[r2SCAN meta-GGA] amorphous phase of InGaZnO4 (3 K/ps quench), In atom (bonded to 6 O; 3.13 Å from the defect) at interstitial H (charge -1; as a hydroxyl; nearest metals Ga at 2.3 Å, Zn at 2.5 Å, Zn at 2.6 Å, In at 3.0 Å and Zn at 3.1 Å) (remark: such values missed their lab check, which had only other elements; a learned potential made the glass; it may ionize in a larger cell; metals trap two of the electrons, and in HSE06 such forms are almost never as stable as charge +1): QCC C_Q for In-115 = 165 MHz, η_Q = 0.30
[r2SCAN meta-GGA] amorphous indium gallium zinc oxide with an atomic ratio of In:Ga:Zn = 1:3:2, In atom (bonded to 5 O; 3.26 Å from the defect) at interstitial H (charge -1; as H on metal; nearest metals In at 1.7 Å, Zn at 1.9 Å, Ga at 2.3 Å, Ga at 2.9 Å and In at 3.3 Å) (remark: such values missed their lab check, which had only other elements; a learned potential made the glass; usually not the lowest form at this charge): QCC C_Q for In-115 = 153 MHz, η_Q = 0.73
[LAK on r2SCAN geometries] amorphous indium zinc oxide with an atomic In:Zn ratio of 1:1, In atom (bonded to 6 O; 3.47 Å from the defect) at an O vacancy holding one H (charge +1; as H on metal; the missing O was bonded to 1 In and 3 Zn; nearest metals Zn at 1.9 Å, Zn at 2.0 Å, Zn at 2.2 Å, In at 2.4 Å and Zn at 3.0 Å) (remark: such values missed their lab check, which had only other elements; a learned potential made the glass): QCC C_Q for In-115 = 218 MHz
[HSE06 on r2SCAN geometries] amorphous indium gallium oxide with an atomic In:Ga ratio of 1:1, In atom (bonded to 6 O; 2.84 Å from the defect) at an O vacancy holding two H (charge 0; as two H on metals; the missing O was bonded to 1 In and 2 Ga; nearest metals Ga at 1.8 Å, In at 2.1 Å, Ga at 2.9 Å, Ga at 3.0 Å and Ga at 3.3 Å) (remark: such values missed their lab check, which had only other elements; a learned potential made the glass; includes a lasting rearrangement of the glass): QCC C_Q for In-115 = 323 MHz
[r2SCAN with semicore states] In2O3 with an amorphous structure, In atom (bonded to 6 O at 2.06 to 2.45 Å), pristine, quenched model 2 (remark: such values missed their lab check, which had only other elements; a learned potential made the glass): QCC C_Q for In-115 = -276 MHz
[r2SCAN meta-GGA] amorphous indium gallium zinc oxide with an atomic ratio of In:Ga:Zn = 5:1:6, In atom (bonded to 5 O; 2.96 Å from the defect) at interstitial H (charge -1; as H on metal; nearest metals Zn at 1.7 Å, In at 2.0 Å, In at 2.8 Å, In at 3.0 Å and Zn at 3.1 Å) (remark: such values missed their lab check, which had only other elements; a learned potential made the glass; usually not the lowest form at this charge): QCC C_Q for In-115 = -164 MHz, η_Q = 0.16
[HSE06 on r2SCAN geometries] amorphous indium gallium zinc oxide with an atomic ratio of In:Ga:Zn = 2:2:1, In atom (bonded to 5 O; 2.66 Å from the defect) at interstitial H (charge -1; as a hydroxyl; nearest metals Zn at 2.5 Å, Ga at 2.5 Å, In at 2.7 Å, Ga at 2.8 Å and Ga at 2.8 Å) (remark: such values missed their lab check, which had only other elements; a learned potential made the glass; metals trap two of the electrons, and in HSE06 such forms are almost never as stable as charge +1): QCC C_Q for In-115 = 277 MHz
[r2SCAN with semicore states] amorphous indium gallium zinc oxide with an atomic ratio of In:Ga:Zn = 2:1:2, In atom (bonded to 7 O at 2.13 to 2.40 Å), pristine, quenched model 1 (remark: such values missed their lab check, which had only other elements; a learned potential made the glass): QCC C_Q for In-115 = -208 MHz